DFT results

With GGA-PBE, we obtain for phosphorus incorporated on the oxygen sublattice (3-fold site) in monoclinic HfO$_{2}$ in P2$_{1}$/c (1 in 16) (remark: doubtful) a substitution energy of 8.0 eV.
Calculations on aluminum incorporated on the cobalt sublattice in ordered Ta$_{0.5}$Nb$_{0.5}$Co$_{2}$ in F$\bar{4}$3m (1 in 16) with GGA-PBE yield a substitution energy of -0.8 eV.
Calculations on Ge substituting for Ga in InGaN2 in R3m (1 in 7) with GGA-PBE yield a substitution energy of 1.1 eV.
Calculations on phosphorus incorporated on the selenium sublattice (6-fold site) in ordered Sb$_{2}$Se$_{1.5}$Te$_{1.5}$ in P$\bar{1}$ (1 in 9) with DFT-LDA (remark: doubtful) yield a substitution energy of 1.1 eV.
With PET-MAD-S 1.6+D3(BJ) (machine-learned potential), we obtain for aluminum incorporated on the indium sublattice (site 3 of 4) in As$_{2}$GaIn$_{4}$Sb$_{3}$ in Cm (1 in 12) a substitution energy of -0.2 eV.
Calculations on aluminum incorporated on the tin sublattice in rock-salt SeSn in Fm$\bar{3}$m (1 in 16) with GGA-PBEsol yield a substitution energy of 0.3 eV.
With GGA-PBEsol, we obtain for zinc incorporated on the lithium sublattice (site 2 of 3) in Li$_{5}$NbO$_{5}$ in C2/m (1 in 15) a substitution energy of 3.2 eV.
With GGA-PBEsol, we obtain for a substitutional nickel impurity in W (1 in 32) (remark: doubtful) a substitution energy of 1.1 eV.
Calculations on antimony incorporated on the silicon sublattice (10-fold site) in CoNiSi$_{4}$ in Pmmn (1 in 16) with GGA-PBE (remark: doubtful: it includes the strain energy of another functional's geometry) yield a substitution energy of 2.0 eV.
Calculations on silver incorporated on the silicon sublattice in stishovite (O$_{2}$Si) (1 in 8) with r2SCAN meta-GGA (remark: doubtful) yield a substitution energy of 11.2 eV.
Calculations on Bi substituting for Si in CoNi3Si8 in Pm-3m (1 in 16) with GGA-PBEsol (remark: doubtful: it includes the strain energy of another functional's geometry) yield a substitution energy of 3.2 eV.
With MACE-MPA-0 (machine-learned potential), we obtain for Hf substituting for Lu in LaLuO3 in P3m1 (1 in 6) a substitution energy of 0.5 eV.
With r2SCAN meta-GGA, we obtain for copper incorporated on the platinum sublattice in GePt$_{2}$SiTi$_{2}$ in P$\bar{4}$m2 (1 in 8) a substitution energy of 2.8 eV.
Calculations on N substituting for C (site 2 of 5) in SiC in P3m1 (1 in 20) with DFT-LDA (remark: doubtful: it includes the strain energy of another functional's geometry) yield a substitution energy of -1.4 eV.
With GGA-PBE, we obtain for lithium incorporated on the silver sublattice (site 4 of 4) in Ag$_{9}$In$_{2}$Sn in P2/m (1 in 18) (remark: doubtful: it includes the strain energy of another functional's geometry) a substitution energy of -0.8 eV.
With SevenNet-0+D3(BJ) (machine-learned potential), we obtain for Si substituting for P in Li3PS4 in Fmm2 (under -0.75% of biaxial strain in the (110) plane (on the ordered crystal's own axes), 1 in 4) a substitution energy of -0.8 eV.